At the r2SCAN level, ZnSc2S4 (Fd-3m) shows an atomic volume of 20.6 Å³/atom. At the r2SCAN+rVV10 level, SnScSbS$_{5}$ (P$\bar{1}$) shows an atomic volume of 23.8 Å³/atom. At the r2SCAN+rVV10 level, InCr$_{2}$As$_{3}$ (Pmn2$_{1}$) shows a magnetic moment of 0.00 μB/atom. At the AMSET (on r2SCAN's bands) level, InGaSeS (R3m) (light: sun, lifetime: 1, gap: HSE06, bands: semilocal) shows an electron mobility in the cell of 472.0 cm²/Vs and a hole mobility in the cell of 84.8 cm²/Vs. According to r2SCAN, TaCu$_{4}$O$_{4}$ (R$\bar{3}$m) has a density of 8.10 g/cm³, an energy above the convex hull of competing phases of 314 meV atom⁻¹, a cohesive energy of 5.02 eV per atom and a density of states at the Fermi level of 0.33 per eV per atom. According to r2SCAN+U, Fe$_{12}$V$_{5}$O$_{30}$P (C2) has an energy above the convex hull of competing phases of 46 meV atom⁻¹. At the r2SCAN+U level, HfNi$_{3}$O$_{5}$ (Pmn2$_{1}$) shows an E$_{f}$ of -1.87 eV per atom. At the r2SCAN level, W$_{2}$ScN$_{5}$ (C2/c) shows a magnetic moment of 0.00 μB/atom.